First-principles data

Calculations on [Co(CO3)(H2O)4] dissolved in water (distorted octahedral, quartet, ligand bound by 2 O; ligand, in any protonation state: carbonate) with B3LYP-D4/C-PCM with no outer waters yield a shortest bond length from Co to the ligand's O of 2.088 Å, a longest bond length from Co to the ligand's O of 2.094 Å, a shortest bond length from Co to water of 2.132 Å and a longest bond length from Co to water of 2.168 Å.